{"formula": "Rh(EtCp)(cod) adsorbed on Rh(100)", "case": "cod: 1,5-cyclooctadiene", "xc": "detailed balance with unit sticking on rev-vdW-DF2", "remark": "this method missed its lab check on binding energies; an adsorbed state has a lower form, perhaps behind a barrier", "log10 of the desorption rate constant in s⁻¹ (200 °C)": -3.4, "log10 of the desorption rate constant in s⁻¹ (300 °C)": 0.3, "log10 of the desorption rate constant in s⁻¹ (400 °C)": 2.8}